First-principles data

* SnHf2S3Te3 in P3m1, no. 156: rVV10 mean atomic volume 27.3 Å³/atom